Calculated properties

PBEsol ΔSCF on r2SCAN+rVV10 geometries run on clean In2O3(111) (bixbyite, space group Ia-3), surface In atom (bonded to 5 O, and to S of the adsorbate; 0.8 Å below the adsorbate-free surface's top heavy atom; one of 2 alike) beside reacted EtSH (split into C2H5S (on In) and H (on O)), surface coverage 0.56 nm⁻² (remark: its lab check passed, but had no case like this; its calibration, in a metal, may not carry over; other products may be lower) finished: In 3d5/2 XPS binding energy referred to the vacuum level of the surface before adsorption and calibrated to a single measured peak = 449.35 eV
r2SCAN ΔSCF on r2SCAN+rVV10 geometries run on clean surface of InGaZnO4 in the amorphous phase, surface In atom (bonded to 3 O, and to C of the adsorbate; 0.5 Å below the adsorbate-free surface's top heavy atom) beside reacted ZnEt2 (split into C2H5Zn (on O) and C2H5 (on In)), surface coverage 0.86 nm⁻² (remark: its lab check passed, but had no case like this; one small patch, and a learned potential made the glass; its calibration, in a metal, may not carry over; other products may be lower) finished: In 3d5/2 XPS binding energy referred to the vacuum level of the surface before adsorption and calibrated to a single measured peak = 450.18 eV
r2SCAN ΔSCF on r2SCAN+rVV10 geometries run on bare InP(110), surface In atom (bonded to 3 P; 0.7 Å below the surface's top heavy atom; one of 6 alike) (remark: its calibration, in a metal, may not carry over) finished: In 3d5/2 binding energy (referenced to the vacuum level, calibrated to one measured line) = 449.51 eV
HSE06 ΔSCF on r2SCAN+rVV10 geometries run on (101)-oriented α-cristobalite SiO2 with a single-silanol surface concentration of 4.9 × 10¹⁴ cm⁻², In atom (bonded to 3 Cl, and to O of the surface) of intact adsorbed InCl3, surface coverage 0.61 nm⁻² (remark: its lab check passed, but had no case like this; its calibration, in a metal, may not carry over) finished: In 3d5/2 XPS binding energy referred to the vacuum level of the surface before adsorption and calibrated to a single measured peak = 451.89 eV
r2SCAN ΔSCF on r2SCAN+rVV10 geometries run on OH-terminated amorphous Al2O3 (7.2 OH nm⁻²), In atom (bonded to 3 C, and to O of the surface) of intact adsorbed InMe3, surface coverage 0.90 nm⁻² (remark: its lab check passed, but had no case like this; one small patch, and a learned potential made the glass; the surface is metastable, as it has a lower form; its calibration, in a metal, may not carry over; at best metastable, as a reacted form is lower; a bond of the surface opens) finished: In 3d5/2 XPS binding energy referred to the vacuum level of the surface before adsorption and calibrated to a single measured peak = 448.51 eV
PBEsol ΔSCF on r2SCAN+rVV10 geometries run on clean (-111)-oriented monoclinic HfO2 surface, In atom (bonded to 3 C, and to O of the surface) of intact adsorbed InMe3, surface coverage 0.76 nm⁻² (remark: its lab check passed, but had no case like this; its calibration, in a metal, may not carry over) finished: In 3d5/2 XPS binding energy referred to the vacuum level of the surface before adsorption and calibrated to a single measured peak = 449.09 eV
HSE06 ΔSCF on r2SCAN+rVV10 geometries run on hydroxyl-covered wurtzite-type ZnO(0001) bearing 5.6 bridge-bonded OH groups per square nanometer, In atom (in C2H6In; bonded to 2 C, and to 2 O of the surface) of reacted InMe3 (split into C2H6In (on O) and CH3 (on Zn)), surface coverage 0.92 nm⁻² (remark: its lab check passed, but had no case like this; the slab has an unscreened polarization field; the slab's own field lowers the top's lines by roughly 0.2 eV against the substrate's; its calibration, in a metal, may not carry over; other products may be lower) finished: In 3d5/2 XPS binding energy referred to the vacuum level of the surface before adsorption and calibrated to a single measured peak = 447.46 eV
r2SCAN ΔSCF on r2SCAN+rVV10 geometries run on bare Ir(111), In atom (in C2H6In; bonded to 2 C, and to 3 Ir of the surface) of the adsorbed product of the step InMe3 → InMe2* + Me*, coverage 0.98 per nm² (remark: its lab check passed, but had no case like this; its calibration, in a metal, may not carry over; the product may have lower forms) finished: In 3d5/2 BE (vs. EF, one-point calibration to experiment) = 443.40 eV